Compound	Symmetry	Case	Theory	Room-temperature resistivity [uOhm cm]	observed
Ti₃VAl₂N₂	P3m1, no. 156	-	r2SCAN	32.6	-
Au3Ag	I4/mmm	-	r2SCAN	3.4	-
Zr₂NbIr	Ama2, no. 40	lattice fixed to that of Ta₂NbIr	PBEsol	37.0	-
Zr3Ti3CoSe2	P-62m	-	PBEsol	59.0	-
AgCu2Al	Ama2	-	r2SCAN	5.8	-
NbWB₂	Pmc2₁, no. 26	-	PBEsol	19.0	-
ZrTi₃C₄	I4/mmm, no. 139	-	PBEsol	17.1	-
BaMgGa₃	I4̄m2, no. 119	-	r2SCAN	33.6	-
Sr₂Si₃Ge	Pmm2, no. 25	-	PBEsol	40.9	-
bcc molybdenum	-	-	r2SCAN	5.4	resistivity = 5.2 μΩ cm (293 K)
LuRuIn₅	P4/mmm, no. 123	lattice fixed to that of LaRuIn₅	PBEsol	24.4	-
YCuAl	C2/m, no. 12	lattice fixed to that of YCuZn	r2SCAN	31.5	-
Ag2Cu5Al	I4/mmm	on the lattice of Ag2Zn5Al	PBEsol	7.6	-
MgZr₃N₄	I4/mmm, no. 139	-	PBEsol	17.7	-
Ru	R-3m	-	r2SCAN	11.7	Ru (P63/mmc): resistivity = 7.4 μΩ cm (295 K, residual resistivity subtracted)
Ta₂NbCN₂	Pm, no. 6	-	r2SCAN	27.1	-
Nb₃Mo₅	Fmmm, no. 69	-	PBEsol	4.6	-
ZrAlC	P4/nmm	-	PBEsol	16.0	-
MgScCuZn	F4̄3m, no. 216	-	PBEsol	14.5	-
TaTiSi₂	Amm2, no. 38	lattice fixed to that of ZrTiSi₂	r2SCAN	38.9	-
Zr₃Ir₂In₃	P6̄2m, no. 189	-	r2SCAN	27.6	-
BaCdIn₃	I4mm, no. 107	-	PBEsol	21.5	-
Zr2AlC	R-3m	-	PBEsol	20.9	-
IrNiSi4	R-3m	-	PBEsol	16.5	-